First-principles data

- Cu2PdY2 (C2/m, #12): r²SCAN volume per atom 20.0 Å3/atom
- Ru2La4Ca (P2_1/m, #11): r²SCAN intraband plasma frequency 1.70 eV, vF,rms 2.41 ×10⁵ m/s, bulk resistivity × electron mean free path 43.6 ×10⁻¹⁶ Ω m², lowest free-carrier plasma energy 1.44 eV, Drude plasma energy (maximum over directions) 1.97 eV, resistivity scaling figure of merit ρλ for the best axis 35.7 ×10⁻¹⁶ Ω m²